Q: What does GGA-PBEsol give for NiPt in #141?
A: The majority-spin plasma energy is 3.5 eV, the majority-spin DOS at E$_F$ is 0.20 per eV per atom, the majority-spin electron–phonon coupling constant λ is 0.082, the transport e-ph coupling strength of majority-spin electrons is 0.083, the ω$_p$ for minority-spin electrons is 4.1 eV and the minority-spin DOS at E$_F$ is 0.91 per eV per atom.

Q: What does HSE06 with spin–orbit coupling give for Sb2AsSe2 in C2/m?
A: The undoped electrical conductivity over relaxation time along the best-conducting direction at 300 K is 0.012 ×10¹⁸ per Ω m s, the undoped electrical conductivity over relaxation time along the best-conducting direction at 600 K is 0.48 ×10¹⁸ per Ω m s, the undoped electrical conductivity over relaxation time along the best-conducting direction at 900 K is 2.2 ×10¹⁸ per Ω m s, the electrical conductivity divided by relaxation time (undoped, second-best conducting axis, 300 K) is 0.0038 ×10¹⁸ per Ω m s, the electrical conductivity divided by relaxation time (undoped, second-best conducting axis, 600 K) is 0.15 ×10¹⁸ per Ω m s and the electrical conductivity divided by relaxation time (undoped, second-best conducting axis, 900 K) is 0.62 ×10¹⁸ per Ω m s.